First-principles data

crystal  system  theory  remark  ΔE_seg from a bulk Ru interstitial site (negative = attractive) [eV]
N at the coincidence interface of Ru(0001) with N-terminated WC-type TaN(0001)  most stable interstitial site, one solute atom per 1.01 nm², matched at 16:13 surface cells, rotated by 13.9°, TaN strained by 2.2% and 2.2%  r2SCAN meta-GGA  not checked against measurements; an idealized interface, with no sites tried inside the TaN  -0.41